Simulation summary

transition-state theory on ωB97M-V//r2SCAN+rVV10 predicts that the reaction O-H* + VOCl3 → O-VOCl2* + HCl (first ligand exchange) on OH-terminated α-cristobalite SiO2(101), 4.9 single SiOH/nm² (lateral cell area of 1.63 nm²) (remark: r2SCAN+rVV10 missed its lab check on barriers) has a log10 of the rate of crossing the barrier in s⁻¹ (from the gas at 1 Torr, per free site, 100 °C) of -1.9, a log10 of the rate of crossing the barrier in s⁻¹ (from the gas at 1 Torr, per free site, 200 °C) of -1.5, a log10 of the rate of crossing the barrier in s⁻¹ (from the gas at 1 Torr, per free site, 300 °C) of -1.3, a log10 of the rate of crossing the barrier in s⁻¹ (from the gas at 1 Torr, per free site, 400 °C) of -1.0, a log10 of the rate constant of crossing the barrier in s⁻¹ (from the adsorbed state, 100 °C) of 4.6 and a log10 of the rate constant of crossing the barrier in s⁻¹ (from the adsorbed state, 200 °C) of 6.2.

transition-state theory on rev-vdW-DF2//r2SCAN+rVV10 gives the etch step H(g) → H (on its neighbour Si), with the surface's Si-Si parted (the first reaction of H• near the Si-Si back bond of (*Si)2(*SiCl)SiCl) on Si(100)-(2×1), with one Cl on each dimer atom (1.18 nm² cell) (remark: r2SCAN+rVV10 missed its lab check on barriers; a lower path may exist; another bond may react more easily; semilocal DFT tends to lower or remove radicals' barriers; the saddle may be that of another motion) a log10 of the rate of crossing the barrier in s⁻¹ (from the gas at 1 Torr, per free site, 25 °C) of 5.6, a log10 of the rate of crossing the barrier in s⁻¹ (from the gas at 1 Torr, per free site, 250 °C) of 5.5 and a log10 of the rate of crossing the barrier in s⁻¹ (from the gas at 1 Torr, per free site, 600 °C) of 5.4.